We ran r2SCAN+rVV10 on PdCoO₂(0001)/tungsten diselenide (0001) (remark: this method failed a lab check: work of separation) and found that its work of separation (WoS) is 1.96 J/m².
When SrNbO₃(010)/Ir₃Si₄(100) is calculated with r2SCAN+rVV10, the work of separation (WoS) is 2.39 J/m², the minimum atom–atom distance between film and substrate is 1.67 Å and the Φ(SrNbO₃) − Φ(Ir₃Si₄) is -2.87 eV.
We ran r2SCAN+rVV10 on ditantalum silicide (101)/tantalum oxynitride (111) (remark: this method failed a lab check: work of separation) and found that its work of separation (WoS) is 2.70 J/m².
We ran r2SCAN+rVV10 on the interface between platinum(111) and yttrium tantalate (1̄11) (remark: this method failed a lab check: a work of adhesion's change between two substrates) and found that its interfacial cleavage energy is 1.09 J/m², its work of adhesion (capped at twice the metal surface energy) is 1.09 J/m² and its equilibrium wetting angle θeq is 119 deg.